According to HSE06, an N dangling bond (backed by two Si) with O in place of the N near the interface of Si3N4 on the polar faces of Al0.25Ga0.75N (1.8 Å into the amorphous Si3N4 from interface 2, the N face, (000-1), of Al0.25Ga0.75N against Si3N4) (remark: one site in one model; the defect moves or rebonds away from this site) has a net spin moment (charge state -2) of 0.00 μB, a length of the O atom's shortest bond, to Si (charge state -2) of 1.535 Å and an intrinsic atomic orbital (IAO) charge of the O atom (charge state -2) of -1.00 e. According to DD-RSH-CAM, Rh on Hf's site in HfZrO4 in P21 (an ordered alloy) has a distance from the Rh atom to its nearest neighbour, O (charge -3) of 2.00 Å, a displacement of the Rh atom from the lattice site (charge -3) of 0.97 Å, a distance from the Rh atom to its nearest neighbour, O (charge -5) of 2.02 Å and a displacement of the Rh atom from the lattice site (charge -5) of 1.28 Å. According to HSE06, Ge on Ga's site next to Li on Ga's site in wurtzite GaN in P63mc (charge +1, spin 1, about C1 symmetry, nucleus: Li with 4 N at 1.92 to 2.33 Å, part of the defect, 2.33 Å from the atom with the most spin) has an isotropic ⁷Li hyperfine coupling a of -2.64 MHz, an axial ⁷Li hyperfine coupling b (A∥ = a + 2b) of -1.57 MHz, a quadrupole coupling eQVzz/h of ⁷Li of 0.37 MHz, a field-gradient asymmetry η of 0.50, a net spin on the atom (in its Voronoi cell) of 0.065 electrons and a net p spin on the atom (in its PAW sphere) of 0.006 electrons. According to HSE06 (relaxed in HSE06), Cl on O's site in amorphous In-Ga-Zn oxide (In:Ga:Zn = 1:3:6) (at an O site originally bonded to Ga at 1.83 Å, Zn at 2.04 Å, In at 2.13 Å) (remark: a learned potential made the glass; not checked against measurements; one site in one model) has a Fermi level, counted upwards from the conduction band minimum, at which the ion takes two electrons and parts into a neutral O vacancy and a distant ion (charge +1) of 0.56 eV. At the DD-r2SCAN level, As on B's site next to As on B's site in cubic BAs in F-43m (in its lowest form at each charge) (remark: not checked against measurements) shows a relaxation volume (charge 0) of 33.8 Å³, a slope of the formation energy with tensile biaxial strain in the (001) plane (charge 0, minimum over orientations) of -530 meV/%, a slope of the formation energy with tensile biaxial strain in the (001) plane (charge 0, maximum over orientations) of -349 meV/%, a slope of the formation energy with tensile strain under uniaxial stress along [110] (charge 0, minimum over orientations) of -263 meV/% and a slope of the formation energy with tensile strain under uniaxial stress along [110] (charge 0, maximum over orientations) of -120 meV/%. According to DD-r2SCAN, Ge on P's site in zinc-blende InP in F-43m (net spin 1 μB at charge 0 and 0 μB at charge -1) (remark: such values missed their lab check) has an effective phonon energy (charge 0, along the 0/-1 configuration coordinate) of 13 meV, a relaxation energy (charge -1, from the geometry of charge 0) of 0.19 eV, a Huang Rhys factor (charge -1, from the geometry of charge 0) of 10, an effective phonon energy (charge -1, along the 0/-1 configuration coordinate) of 17 meV and an emission width at 0 K (electron capture at charge 0) of 0.16 eV. According to r2SCAN+rVV10, layered hexagonal (held flat) Al0.67Sc0.33N with Zn on 8.33% of the cation sites and Si on 8.33% of the cation sites (stress-free, one quasi-random Al24Sc16Si4Zn4N48 cell) has a mean Bader charge of Al of 2.51 e, a mean Bader charge of Sc of 1.88 e, a mean Bader charge of Si of 3.10 e, a mean Bader charge of Zn of 1.12 e and a mean Bader charge of N of -2.23 e. At the HSE06 level, V_Si near the interface of HfO2 over SiO2 on Si(001) (4.4 Å into the silicon beneath its SiO2-covered top (001) surface (interface 1), position bonded to 4 Si) (remark: one site in one model; shallow levels aren't counted; the defect moves or rebonds away from this site; a nearby site is lower; a lower state of another sort isn't counted; a broken-symmetry spin state) shows a stable charge with the Fermi level at the VBM of Si of 2 e and a stable charge with the Fermi level at the CBM of Si of -2 e. According to r2SCAN+rVV10, the band of the rock of CH3 bonded to three Mo (the higher in wavenumber of 2 such; one mode per cell) at the reacting site before the step Me* → CH2* + H* (earlier: Me is adsorbed alone) on adsorbate-free Mo(110) (supercell cross-section 1.1 nm²) (remark: not checked against measurements) has an infrared intensity (per cell, field normal to the surface) of 0.0 km/mol. At the ωB97M-V/C-PCM//B3LYP-D4 level, H3PO4-assisted hydrolysis of the Si–N bond in the SiCN cluster model Si(NH2)3-NHSi(CH3)3 in aqueous solution (associative pathway, 3 additional explicit waters, etchant concentration 1 mol/L) (remark: this method missed its lab check; probably overstates the barrier, as another protonated group would leave first; another of the molecules may react from a side branch more easily; rough, as its top isn't a saddle; ωB97M-V's Si-N barriers are far below those from measured etch rates) shows a Gibbs energy barrier at 25 °C (largest rise from the reactants or any minimum reached first, even off the path) of 28.3 kJ/mol and a log10 of the Eyring rate per bond in s⁻¹ (25 °C, 1 mol/L of etchant) of 7.8. According to DD-r2SCAN, a Ge substitutional on Al adjacent to a N vacancy (Ge_Al–V_N) in wurtzite aluminum nitride in P63mc (total magnetic moment 0 μB for q = 0 and 1 μB for q = -1, metastable configuration at q = 0) (remark: one charge is never the lowest (negative U); from an extrapolated curve; such barriers missed their lab check, and real ones can be far lower) has a classical capture barrier from the configuration-coordinate curves (electron capture at charge 0) of 0.12 eV. At the binary-encounter-Bethe (BEB) theory on G0W0 levels//ωB97X-D3(BJ) level, gaseous Pt(MeCp) (name: (methylcyclopentadienyl)platinum) (remark: not checked against measurements) shows a total electron-impact ionization cross section at 8 eV of 0.261 Å², a total electron-impact ionization cross section at 10 eV of 1.87 Å², a total electron-impact ionization cross section at 12 eV of 3.79 Å², a total electron-impact ionization cross section at 15 eV of 6.98 Å², a total electron-impact ionization cross section at 20 eV of 12.2 Å² and a total electron-impact ionization cross section at 30 eV of 19.2 Å². According to r2SCAN+rVV10, an O atom (bonded to Mo) of intact adsorbed MoOCl4 on bare monoclinic ZrO2(-111) (coverage 0.75 per nm²) (remark: partly dissociated, with a bond stretched by over 18%) has a bond length O-Mo of 1.66 Å and a height above the adsorbate-free surface's top heavy atom of 2.0 Å. At the rev-vdW-DF2 level, H/NiSi2(111) (adatom, Si-terminated surface, preadsorbed Cl at 8.7 nm⁻²) (cell cross-section 1.15 nm^2) (remark: this method missed its lab check on clean surfaces; the surface itself rearranges) shows a formation energy (against H2(g)) of -0.04 eV and a change in adsorption energy from the clean surface (positive if weaker) of 0.24 eV. According to r2SCAN+rVV10//rev-vdW-DF2, I transfer from adsorbed SiH2I2 to the surface, leaving adsorbed SiH2I, on Si-terminated C54-TiSi2(111) already bearing 4.4 CH3CH(CH3)O per square nanometer (cell cross-section 1.36 nm^2) (remark: the same calculation in rev-vdW-DF2 missed its lab check on clean surfaces' barriers; the layer has a lower arrangement that the search missed; the surface itself rearranges; counts from the reactant's rearranged layer; the top may be too high, as its layer is in a higher form than the reactant's; the search may have missed a lower arrangement of the layer; getting through the layer probably has a higher barrier; no saddle, and the path may rise further) has an energy of the proposed path's top relative to the gas-phase reactant of 0.92 eV. At the rev-vdW-DF2//r2SCAN+rVV10 level, the ligand transfer F* + TiCl4 → Cl* + TiFCl3, which hands Cl to a top Cd atom (originally bonded to 7 F) on CdF2(111) facet (1.50 nm^2 surface supercell) (remark: r2SCAN+rVV10 missed its lab check on barriers; a higher saddle may lie on the way; a more strongly bound state lies off this path) shows an overall barrier (largest rise from any state to a later one, desorption included) of 0.83 eV.